Computed values

With r²SCAN+rVV10, we obtain for Al-doped tetragonal (P42/nmc) HfO2 with Al on 6.25% of cation sites and compensating vacancies on 1.56% of O sites (in-plane lattice fixed to the polar phase's (001) plane at +2% biaxial strain, most stable orientation of this phase, one Hf30Al2O63 special quasirandom structure) (remark: not checked against measurements; the tetragonal cell is distorted, and is tetragonal only on average) an average high-frequency dielectric constant ε∞ of 4.58.